Simulation summary

tetragonal Cu2BaSb2 in P4/nmm, (100) face, 9.3 Å film
functional: HISS
theoretical E_gap: 0.00 eV

trigonal Fe3CrSb4 in P-3m1, (10-10) face, 10.2 Å film
functional: r2SCAN
theoretical E_gap: 0.00 eV

triclinic WMoCuYO8 in P1
functional: HSE06
theoretical E_gap: 1.93 eV

tetragonal TaHfVC3 in I4mm, (110) face, 4.4 Å film
functional: HSE06
theoretical E_gap: 0.00 eV

tetragonal ordered FeGe0.5Si0.5 in P4/mmm, (110) face, 3.9 Å film
functional: HSE06
theoretical E_gap: 0.00 eV

BaMgZn2Ga2 in P-3m1
functional: HSE12s
theoretical E_gap: 0.00 eV

tetragonal AlAg2BSe4 in I-4, (100) face, 5.8 Å film
functional: HSE03
theoretical E_gap: 2.04 eV

tetragonal CuPd3Pt2 in P4/mmm
functional: HISS
theoretical E_gap: 0.00 eV

rhombohedral NbLa2MgO6 in R-3, (11-20) face, 11.4 Å film
functional: PBEsol
theoretical E_gap: 0.30 eV

cubic InCa3O in Pm-3m
functional: PBEsol
theoretical E_gap: 0.00 eV

monoclinic Ba3NF3 in P2_1/m
functional: HSE06
theoretical E_gap: 2.30 eV

monoclinic Sc6CN2 in C2/m
functional: HSEsol
theoretical E_gap: 0.00 eV

monoclinic WZnO4 in P2_1/c, (001) face, 5.1 Å film
functional: HISS
theoretical E_gap: 4.91 eV

Ba2AuN in R3m, (11-20) surface, 7.9 Å film
functional: HSE06
theoretical E_gap: 1.38 eV

LaCo4B4 in P42/n, (001) surface, 7.5 Å film
functional: r2SCAN
theoretical E_gap: 0.00 eV

trigonal PbRaTeO6 in P312, (11-20) face, 11.0 Å film
functional: HSE12s
theoretical E_gap: 3.45 eV

tetragonal ordered MgZr0.5Ti0.5 in P4mm, (110) face, 10.5 Å film
functional: r2SCAN
theoretical E_gap: 0.00 eV

monoclinic AuPd3Fe in C2/c
functional: HSE06
theoretical E_gap: 0.00 eV

Sr2Ag2ZrS5 in C2/m, (010) surface, 7.7 Å film
functional: HSE06
theoretical E_gap: 2.90 eV

trigonal ZrCl in P-3m1
functional: mTASK
theoretical E_gap: 0.00 eV

Hf2MnAu9 in P4/mmm
functional: r2SCAN
theoretical E_gap: 0.00 eV

triclinic Cu2BaSb2Se6 in P-1, (010) face, 20.4 Å film
functional: HISS
theoretical E_gap: 1.57 eV

rhombohedral Al6CuLa2Si4 in R-3m, (10-11) face, 10.8 Å film
functional: HSE06
theoretical E_gap: 0.00 eV

K4CoP2 in R-3m
functional: PBEsol
theoretical E_gap: 0.00 eV

tetragonal MoW2Nb3 in P4mm
functional: optB88-vdW
theoretical E_gap: 0.00 eV

trigonal WHfN in P3m1, (11-20) face, 6.2 Å film
functional: r2SCAN+D3(BJ)
theoretical E_gap: 0.00 eV

cubic Pd2Mo3N in P4_132, (001) face, 10.2 Å film
functional: HSE03
theoretical E_gap: 0.00 eV

Li2TlAsS4 in I-42m, (100) surface, 16.5 Å film
functional: HSE12+SOC
theoretical E_gap: 2.76 eV

tetragonal Pt2PuSi2 in P4/nmm, (100) face, 6.3 Å film
functional: PBEsol
remark: not the ground state
theoretical E_gap: 0.00 eV

tetragonal VSbRh6 in P4/mmm
functional: r2SCAN
theoretical E_gap: 0.00 eV

orthorhombic ordered Ga0.6Al0.4P0.8Sb0.2 in Imm2, (010) face, 5.9 Å film
functional: HSE06
theoretical E_gap: 0.00 eV

tetragonal SrSiAs2 in I-42d
functional: N12-SX
theoretical E_gap: 1.51 eV